Computed values

crystal  space group  functional  energy above the convex hull [meV per atom]  cohesive energy (E_coh) [eV atom⁻¹]  crystallographic density Dx [g/cm^3]
C24H26Cd2N4O10  P-1  r2SCAN+rVV10  116  4.92  2.03